* initially bare Si(100), with buckled dimers (p(2×2)), after adding 13.5 F per nm², one impact of a neutral 25 eV Ar atom, incident along the normal, aimed at a point 0.1 Å from the highest Si atom, on a line that passes 1.30 Å from F 0.8 Å above the top and 1.50 Å from F 0.6 Å above the top, slab at 0 K, depths below the host's highest atom, negative above it: r²SCAN molecular dynamics (remark: one trajectory, not a mean) gain in potential energy (at 60 fs) 12.28 eV, gain in potential energy (at 81.4 fs) 15.34 eV, gain in potential energy (at 102.4 fs) 14.40 eV, gain in potential energy (at 123.1 fs) 13.37 eV, gain in potential energy (at 165.1 fs) 13.65 eV, gain in potential energy (at 542.2 fs) 7.23 eV